{"formula": "delafossite CuYO2", "sg": "R-3m", "case": "+6.75% shear strain between [0001] and [1-100]", "xc": "DFT-PBEsol", "energy relative to the unstrained cell [meV/atom]": 2.849, "shear stress [GPa]": 0.893}
{"formula": "Si2GeSn", "sg": "Pmm2", "case": "+3% shear strain between [100] and [001]", "xc": "PET-MAD-S 1.6 (machine-learned potential)", "energy relative to the unstrained cell [meV/atom]": 3.407, "shear stress [GPa]": 1.480}
{"formula": "PtPd3Ni2Si3", "sg": "Amm2, no. 38", "case": "+2% uniaxial strain along [001], other dimensions held", "xc": "PET-OMAD-S (machine-learned potential)", "energy relative to the unstrained cell [meV/atom]": 4.092, "uniaxial stress, positive in tension [GPa]": 4.987}
{"formula": "Ta3Nb2C5", "sg": "C2/m, no. 12", "case": "+1.2% biaxial strain in the (010) plane", "xc": "PET-OMat-S (machine-learned potential)", "energy relative to the unstrained cell [meV/atom]": 5.492, "mean in-plane stress, positive in tension [GPa]": 6.508}